First-principles data

formula	symmetry	theory	remark	Debye temperature derived from elastic moduli [K]
CaMgNi₄O₈	I-4, #82	SevenNet-0 (machine-learned potential)	-	323.1
Al₂O₅P	P-1, #2	SevenNet-l3i5+D3(BJ) (machine-learned potential)	-	645.5
ZrHf5C6	C2/m	PET-MAD-S 1.6 (machine-learned potential)	-	543.3
LiNaNb₂O₆	R3, #146	PBEsol+D3(BJ)-ATM	-	455.2
HfMoN₅Ti₂Zr	Cm, #8	PET-OMAD-S (machine-learned potential)	-	566.4
Hf3Nb5C5N3	Amm2	PET-MAD-S 1.6 (machine-learned potential)	-	568.5
Cd₈SSe₃Te₄	P3m1, #156	SevenNet-0 (machine-learned potential)	-	139.8
CNTi₂	P4/mmm, #123	GFN1-xTB (tight binding)	-	772.2
FH₃Na₄	Pm-3m, #221	r2SCAN+D3(BJ)	-	527.0
IrO₄Ru	Cmmm, #65	SevenNet-l3i5 (machine-learned potential)	-	431.4
CaPbHfTiO6	Pm	MACE-MPA-0 (machine-learned potential)	-	362.3
AlIn₂N₃	Cm, #8	r2SCAN+D3(BJ)-ATM	-	486.0
AlAs₃GaIn	P3m1, #156	DFT (PBEsol)	-	304.3
Cs₅Sb₃Sr₂	I4/mmm, #139	DFT (PBEsol)	-	131.6
SiSn₃	P-4m2, #115	PET-MAD-S 1.6 (machine-learned potential)	-	223.6
GeN₈Si₃Sn₂	R3m, #160	DFT (PBEsol)	-	770.7
aluminum metaphosphate	Cc, #9	MACE-MPA-0 (machine-learned potential)	-	661.2
N₂OSiTi	P2₁, #4	SevenNet-l3i5 (machine-learned potential)	-	541.1
Na2BrCl	P4/mmm	SevenNet-l3i5 (machine-learned potential)	-	236.5
Cs3RbH4	Pm-3m	optB88-vdW	-	167.3
GeSi₃	P-4m2, #115	GFN1-xTB (tight binding)	-	451.8
Co₆Fe₄MnNi₅	Fmmm, #69	MEAM (force field)	-	457.2
As₅In₆Sb	Cm, #8	DFT (PBEsol)	doubtful	213.6
Mg5ZnSi2O10	C2/m	SevenNet-l3i5 (machine-learned potential)	-	666.5